When gaseous Ni(CO)3(PMe3) (name: tricarbonyl(trimethylphosphine)nickel) is calculated with ωB97M-V//ωB97X-D3(BJ) (remark: the ion is at best metastable), the contribution of carbon 2p atomic orbitals to the molecular orbital holding the excess electron in the dissociated anion is 63 %, the contribution of oxygen 2p atomic orbitals to the molecular orbital holding the excess electron in the dissociated anion is 23 %, the contribution from outside the free atoms' occupied shells to the added electron's orbital in the fragmented anion is 12 % and the √⟨r²⟩ for the orbital holding the added electron in the fragmented anion is 2.4 angstrom.